DFT results

K3Tl4Te4 (Immm) by DFT (PBEsol) => shear modulus 6 GPa, Young's modulus 15 GPa
Ta4FeGa (P3m1) by DFT (r2SCAN) => shear modulus 59 GPa, Young's modulus 159 GPa
ScNi6Ge4 (R-3m) by DFT (r2SCAN) => shear modulus 43 GPa, Young's modulus 118 GPa
KLiTiF6 (P312) by DFT (r2SCAN) => shear modulus 15 GPa, Young's modulus 38 GPa